Computed values

orthorhombic Mo3Gd2O12
functional: r²SCAN shifted to the HSE06 gap
a-axis refractive index at 589 nm: 1.95
refractive index at 589 nm for light polarized along b: 1.95
index of refraction for c-polarized light (589 nm): 1.99
experiment: refractive index = 1.848 (orthorhombic, class mm2, single crystal, at 633 nm, in the basal plane, 300 K), refractive index = 1.9342 (orthorhombic, single crystal, at 457.9 nm, greatest principal value)

MnBi4Se7 [C2/m]
functional: r²SCAN+rVV10 shifted to the HSE06 gap
refractive index n for 589 nm light polarised almost normal to the a–b plane: 4.61
589 nm refractive index along an indicatrix axis inclined at 5° to a: 5.58
refractive index at 589 nm for light polarized along b: 6.05

Rb2Cs4SbAs [P-6m2]
functional: r²SCAN+rVV10 shifted to the HSE06 gap
real part of the refractive index at 589 nm with the electric field perpendicular to c: 2.10
index of refraction for c-polarized light (589 nm): 3.32

CdAg2SiSe2S2 [Fmm2]
functional: r²SCAN shifted to the HSE06 gap
a-axis refractive index at 589 nm: 2.60
refractive index at 589 nm for light polarized along b: 2.75
index of refraction for c-polarized light (589 nm): 2.75

CaSrI4 [P2/m]
functional: r²SCAN+rVV10 shifted to the HSE06 gap
a-axis refractive index at 589 nm: 1.94
refractive index at 589 nm for light polarized along b: 1.96
index of refraction for c-polarized light (589 nm): 1.96

V5Ti3MgO16 [P1]
functional: r²SCAN+U shifted to the HSE06 gap
RI at 589 nm (vibration direction 36° from b): 1.56
n(589 nm) at 37° from c: 1.93
589 nm refractive index along an indicatrix axis inclined at 40° to a: 1.94

Ba2CoB2O6 [C2/m]
functional: r²SCAN+U shifted to the HSE06 gap
a-axis refractive index at 589 nm: 1.78
RI at 589 nm (vibration direction 14° from b): 1.82
n(589 nm) at 31° from c: 1.82

AlCl4 [P-1]
functional: r²SCAN+rVV10 shifted to the HSE06 gap
n(589 nm) at 39° from c: 1.63
RI at 589 nm (vibration direction 40° from b): 1.64
589 nm refractive index along an indicatrix axis inclined at 34° to a: 1.85